DFT results

| Formula | Space group | Case | Functional | Energy of formation [eV/atom] |
|---|---|---|---|---|
| CoReO4 | C2/m, monoclinic | - | r2SCAN+U+rVV10 | -1.6 |
| NaPd4Si4 | I422, tetragonal | - | r2SCAN | -0.5 |
| LuPd2Si | Pnma, orthorhombic | - | r2SCAN | -1.0 |
| CoGeF8 | P-1 | - | r2SCAN+U | -2.1 |
| Cs2Ag2TiTe4 | C222, orthorhombic | - | r2SCAN+rVV10 | -0.9 |
| Cs2BeP2 | Cmc21 | - | r2SCAN | -0.5 |
| InTeF7 | P1, triclinic | - | r2SCAN+rVV10 | -2.4 |
| Mo3Se3S | R-3, rhombohedral | - | r2SCAN+rVV10 | -0.6 |
| Cs3NiO2(CO3) | P-1, triclinic | - | r2SCAN+U | -1.6 |
| Hf3Ta3Rh8B6 | Pm-3m | no spin | r2SCAN | 0.1 |
| Cs2AgGdBr6 | Fm-3m, cubic | - | PBEsol | -1.6 |
| La2Ni14Si3 | R32, rhombohedral | - | r2SCAN | -0.4 |